Simulation summary

WMo2S4Se2, sheet
functional: HSE
calculated band-gap energy: 2.29 eV

La₂YAlO₆ [P2₁]
functional: HSE06@PBE
calculated band-gap energy: 5.85 eV